Simulation summary

Compound & System & Theory & Remark & d_Zr–O (newly formed bond, final state) [Å] \\
\hline
α-cristobalite SiO$_{2}$(101) surface with 4.9 single silanol groups/nm² & reaction Sn-O-H* + Zr(NMe2)4 → Sn-O-Zr(NMe2)3* + HNMe2 (next cycle's ligand exchange; following O-H* + SnCl4 → O-SnCl3* + HCl and then O-SnCl3* + H2O → O-SnCl2(OH)* + HCl and then O-SnCl2(OH)* + H2O → O-SnCl(OH)2* + HCl and then O-SnCl(OH)2* + H2O → O-Sn(OH)3* + HCl; the grafted Sn is bonded to one O and one OH of the surface), 1.63 nm² supercell & r2SCAN+rVV10 & the starting surface has a lower form & 2.03 \\